DFT results

r2SCAN+rVV10//rev-vdW-DF2 run on CH3-precovered Ru(0001) (5.9 CH3 per nm²) with adsorbed N2H4, 1.02 nm² surface supercell (remark: the same calculation in rev-vdW-DF2 missed its lab check on clean surfaces) finished: adsorption energy, with more negative values meaning stronger binding = -1.40 eV, ΔE_ads relative to the clean surface (positive = weaker adsorption) = 0.51 eV
HSE06-D3//r2SCAN+rVV10 run on NH2 on Si-H- and NH-terminated β-Si3N4(0001) (6.0 and 6.0 per nm², respectively), associative (non-dissociative) adsorption at 0.67 nm⁻² (remark: not checked against measurements; at best metastable, as a reacted form is lower in r2SCAN+rVV10) finished: Ead (negative values indicate attraction to the surface) = -0.31 eV